DFT results

## AlN(10-10) surface with every topmost Al capped by one NH2 and every topmost N by one H, C atom (in C2H8AlN2; bonded to 2 H, C and Al) of the adsorbed product of the step N-AlEt2* + N2H4 → N-AlEt(NHNH2)* + C2H6 (earlier: AlEt3 monomer binds at N-H and loses Et as C2H6), surface concentration Γ = 1.08 nm⁻²
r2SCAN ΔSCF on r2SCAN+rVV10 geometries results
remark: not checked against measurements; the product may have lower forms
core-level C 1s binding-energy shift (relative to C bonded to 2 H, C and Al in gaseous AlEt3): -1.54 eV
initial-state part of the C 1s shift (relative to C bonded to 2 H, C and Al in gaseous AlEt3): -0.37 eV
final-state (screening) part of the C 1s shift (relative to C bonded to 2 H, C and Al in gaseous AlEt3): -1.17 eV

## clean W(110), C atom (bonded to H and 2 C, and to W of the surface; C-C 1.44 to 1.47 Å, C-surface W 2.19 Å; one of 2 alike) of intact adsorbed benzaldehyde, surface concentration Γ = 0.88 nm⁻²
r2SCAN ΔSCF on r2SCAN+rVV10 geometries results
remark: not checked against measurements
core-level C 1s binding-energy shift (relative to C bonded to H and 2 C in gaseous benzaldehyde, C-C 1.39 Å, after adding the adsorbate-free surface's work function): -1.94 eV
initial-state part of the C 1s shift (relative to C bonded to H and 2 C in gaseous benzaldehyde, C-C 1.39 Å, after adding the adsorbate-free surface's work function): 0.88 eV
final-state (screening) part of the C 1s shift (relative to C bonded to H and 2 C in gaseous benzaldehyde, C-C 1.39 Å, after adding the adsorbate-free surface's work function): -2.82 eV

## cubic diamond (C), As-Mg pair (As_C–Mg_C), charge -1, atom: C with 3 C at 1.47 to 1.52 Å and 1 Mg at 1.82 Å, 1.8 Å from the defect
PBEsol ΔSCF on r2SCAN geometries results
remark: such values missed their lab check; one k-point can split like atoms by about 0.3 eV
core-level C 1s binding-energy shift (relative to the perfect crystal): -3.62 eV

## Ir(111) with a quarter monolayer of O adsorbed at fcc hollows in a (2×2) pattern, C atom (bonded to 2 H and 2 C; one of 2 alike) of intact adsorbed (1,3-cyclohexadiene)(methylcyclopentadienyl)iridium, surface concentration Γ = 0.98 nm⁻²
PBEsol ΔSCF on r2SCAN+rVV10 geometries results
remark: not checked against measurements; partly dissociated, with a bond stretched by over 18%; a bond of the surface opens
core-level C 1s binding-energy shift (relative to C bonded to 2 H and 2 C in gaseous Ir(MeCp)(chd), after adding the adsorbate-free surface's work function): 0.75 eV

## O(2×1)/Mo(110) with threefold-hollow adsorption at θ_O = 0.5, C atom (bonded to 3 H and N; one of 8 alike) of intact adsorbed Hf(NMe2)4, surface concentration Γ = 0.89 nm⁻²
RPBE ΔSCF on r2SCAN+rVV10 geometries results
remark: not checked against measurements; partly dissociated, with a bond stretched by over 18%; at best metastable, as a reacted form is lower; the hole is probably overscreened in this small cell; a charge-transfer final state, so the main line may lie higher
core-level C 1s binding-energy shift (relative to C bonded to 3 H and N in gaseous Hf(NMe2)4, a mean over 8 such atoms, after adding the adsorbate-free surface's work function): 0.22 eV

## TiSi2(001) (Strukturbericht C54, clean surface), C atom (bonded to 3 H and N; one of 8 alike) of intact adsorbed Zr(NMe2)4, surface concentration Γ = 0.64 nm⁻²
r2SCAN ΔSCF on r2SCAN+rVV10 geometries results
remark: not checked against measurements; the thin slab distorts; the surface is metastable, as it has a lower form; a bond of the surface opens
core-level C 1s binding-energy shift (relative to C bonded to 3 H and N in gaseous Zr(NMe2)4, a mean over 8 such atoms, after adding the adsorbate-free surface's work function): -1.21 eV
initial-state part of the C 1s shift (relative to C bonded to 3 H and N in gaseous Zr(NMe2)4, a mean over 8 such atoms, after adding the adsorbate-free surface's work function): 0.77 eV
final-state (screening) part of the C 1s shift (relative to C bonded to 3 H and N in gaseous Zr(NMe2)4, a mean over 8 such atoms, after adding the adsorbate-free surface's work function): -1.98 eV

## H-covered Si(100)-p(2×1) with all dimers doubly occupied (one H per dimer Si), C atom (in C11H21O2; bonded to 4 C; one of 2 alike) of reacted 2,2,6,6-tetramethyl-3,5-heptanedione (enol) (turned into C11H21O2 (with H from the slab, on Si)), surface concentration Γ = 0.42 nm⁻²
PBEsol ΔSCF on r2SCAN+rVV10 geometries results
remark: not checked against measurements; other products may be lower
core-level C 1s binding-energy shift (relative to C bonded to 4 C in gaseous Hthd, a mean over 2 such atoms): -1.34 eV

## hydroxylated α-cristobalite SiO2(101) (single silanols, 4.9 OH/nm²), C atom (in a molecule with no bond to the surface; bonded to H and 2 C; one of 5 alike) of intact adsorbed aniline, surface concentration Γ = 0.61 nm⁻²
r2SCAN ΔSCF on r2SCAN+rVV10 geometries results
remark: not checked against measurements
core-level C 1s binding-energy shift (relative to C bonded to H and 2 C in gaseous aniline, a mean over 5 such atoms): 0.31 eV
initial-state part of the C 1s shift (relative to C bonded to H and 2 C in gaseous aniline, a mean over 5 such atoms): 0.92 eV
final-state (screening) part of the C 1s shift (relative to C bonded to H and 2 C in gaseous aniline, a mean over 5 such atoms): -0.61 eV

## clean Ta(110), C atom (in C4H12NSi; bonded to 3 H and N; one of 2 alike) of reacted SiMe2(NMe2)2 (split into C4H12NSi (on Ta), C2H5N (on Ta) and H (on Ta)), surface concentration Γ = 0.81 nm⁻²
PBEsol ΔSCF on r2SCAN+rVV10 geometries results
remark: not checked against measurements; other products may be lower
core-level C 1s binding-energy shift (relative to C bonded to 3 H and N in gaseous SiMe2(NMe2)2, after adding the adsorbate-free surface's work function): -0.55 eV

## β-Si3N4 (10-10) surface without adsorbates, C atom (in CH3In; bonded to 3 H and In) of reacted InMe3 (split into CH3In (on N) and 2 × CH3 (on Si)), surface concentration Γ = 0.76 nm⁻²
r2SCAN ΔSCF on r2SCAN+rVV10 geometries results
remark: not checked against measurements; other products may be lower
core-level C 1s binding-energy shift (relative to C bonded to 3 H and In in gaseous InMe3): 1.46 eV
initial-state part of the C 1s shift (relative to C bonded to 3 H and In in gaseous InMe3): 2.57 eV
final-state (screening) part of the C 1s shift (relative to C bonded to 3 H and In in gaseous InMe3): -1.11 eV

## hydroxylated wurtzite ZnO(0001) (5.6 bridging OH/nm²), C atom (in C4H9O; bonded to 3 H and C; one of 3 alike) of the adsorbed product of the step OH* + tBuOH → OtBu* + H2O, surface concentration Γ = 0.92 nm⁻²
PBEsol ΔSCF on r2SCAN+rVV10 geometries results
remark: not checked against measurements; the slab has an unscreened polarization field; the product may have lower forms
core-level C 1s binding-energy shift (relative to C bonded to 3 H and C in gaseous tBuOH): -2.13 eV

## clean Ru(0001), C atom (bonded to 4 C; C-C 1.52 to 1.55 Å) of intact adsorbed 2,2,6,6-tetramethyl-3,5-heptanedione (enol), surface concentration Γ = 0.63 nm⁻²
PBEsol ΔSCF on r2SCAN+rVV10 geometries results
remark: not checked against measurements
core-level C 1s binding-energy shift (relative to C bonded to 4 C in gaseous Hthd, 1.53, 1.53, 1.54 and 1.54 Å from its heavy neighbours, after adding the adsorbate-free surface's work function): -0.73 eV

## OH/H-terminated Si0.5Ge0.5(100) (OH on Si and H on Ge of each dimer, alternating sides along the row), C atom (in C4H10Al; bonded to 3 H and C; one of 2 alike) of reacted AlEt3 (split into C4H11AlO (with OH from the slab, with no bond to the surface) and C2H5 (on Si)), surface concentration Γ = 0.82 nm⁻²
r2SCAN ΔSCF on r2SCAN+rVV10 geometries results
remark: not checked against measurements; one random arrangement of the alloy; other products may be lower
core-level C 1s binding-energy shift (relative to C bonded to 3 H and C in gaseous AlEt3): -0.97 eV
initial-state part of the C 1s shift (relative to C bonded to 3 H and C in gaseous AlEt3): 0.25 eV
final-state (screening) part of the C 1s shift (relative to C bonded to 3 H and C in gaseous AlEt3): -1.22 eV

## bare Cu(110), C atom (in C6H5CoO; bonded to H, 2 C and Co; one of 3 alike) of the adsorbed product of the step CoCp(CO)2 → Co(C5H5)(CO)* + CO*, coverage 0.93 per nm²
RPBE ΔSCF on r2SCAN+rVV10 geometries results
remark: not checked against measurements; the product may have lower forms
core-level C 1s binding-energy shift (relative to C bonded to H, 2 C and Co in gaseous CoCp(CO)2, after adding the adsorbate-free surface's work function): -1.97 eV

## (0001) face of hexagonal-phase La2O3 after hydroxylation, with OH at an areal density of 10.0 nm⁻², C atom (in C4H12N2Ti; bonded to 3 H and N; one of 4 alike) of the adsorbed product of the step O-H* + O-Ti(NMe2)3* → (O)2Ti(NMe2)2* + HNMe2 (earlier: Ti(NMe2)4 binds at O-H and loses NMe2 as HNMe2), surface concentration Γ = 0.83 nm⁻²
r2SCAN ΔSCF on r2SCAN+rVV10 geometries results
remark: not checked against measurements; one of several forms of this termination; the surface is metastable, as it has a lower form; the product may have lower forms; a little less sure, as it converged slowly
core-level C 1s binding-energy shift (relative to C bonded to 3 H and N in gaseous Ti(NMe2)4, a mean over 8 such atoms): -1.07 eV
final-state (screening) part of the C 1s shift (relative to C bonded to 3 H and N in gaseous Ti(NMe2)4, a mean over 8 such atoms): -0.74 eV

## bare monoclinic-phase HfO2 (-111) substrate, C atom (bonded to 3 H and Al; C-Al 1.99 Å) of intact adsorbed AlMe3, surface concentration Γ = 0.76 nm⁻²
HSE06 ΔSCF on r2SCAN+rVV10 geometries results
remark: not checked against measurements
core-level C 1s binding-energy shift (relative to C bonded to 3 H and Al in gaseous AlMe3): -1.17 eV